a-InGaZnO (In:Ga:Zn = 1:1:2), O atom (bonded to 2 In and 1 Ga; 2.98 Å from the defect) at an O vacancy holding one H (charge -1; as H on metal; the missing O was bonded to 2 In and 2 Zn; nearest metals Zn at 1.7 Å, Zn at 2.0 Å, In at 2.1 Å, In at 2.1 Å and In at 3.1 Å)
functional: HSE06 on r²SCAN geometries
remark: such values missed their lab check; a learned potential made the glass; it may ionize in a larger cell; metals trap two of the electrons, and in HSE06 such forms are almost never as stable as charge +1
quadrupole coupling C_Q of ¹⁷O: 6.09 MHz

a-InGaZnO (In:Ga:Zn = 2:1:3), O atom (bonded to 1 In and 3 Zn; 3.86 Å from the defect) at interstitial H (charge -1; as a hydroxyl; nearest metals Zn at 2.6 Å, Zn at 2.6 Å, In at 2.6 Å, In at 2.8 Å and In at 2.8 Å)
functional: r2SCAN
remark: such values missed their lab check; a learned potential made the glass; it may ionize in a larger cell; metals trap two of the electrons, and in HSE06 such forms are almost never as stable as charge +1; includes a lasting rearrangement of the glass
quadrupole coupling C_Q of ¹⁷O: 2.59 MHz
field-gradient asymmetry η: 0.81